{"compound": "wolframite-type MnMoO4", "system": "(010)-oriented surface", "method": "r2SCAN+U+rVV10", "electron affinity (semilocal DFT) [eV]": 4.19, "ionization potential (semilocal DFT) [eV]": 5.90}
{"compound": "Zr3N4", "space_group": "No. 62", "method": "r2SCANh", "computed E_g^dir [eV]": 2.06, "calculated density [g/cm³]": 6.33, "decomposition energy (negative if stable) [meV/atom]": -35, "measured": "Zr3N4 (cubic Th3P4 type, I-43d): band gap 1.6 eV (direct; spectroscopy combined with theory, soft X-ray spectroscopy); Zr3N4 (phase not stated): density 5.9 g/cm³"}